First-principles data

1. Ga4ZnPd3Y2 (P-4m2): r2SCAN CIELAB lightness L* 81, a* 3, b* value 16, C* 16
2. MgSc2Ta3N6 (C2/m): r2SCAN real part ε1 of the complex permittivity for 633 nm light -3.6, imaginary part of the relative permittivity at 633 nm 13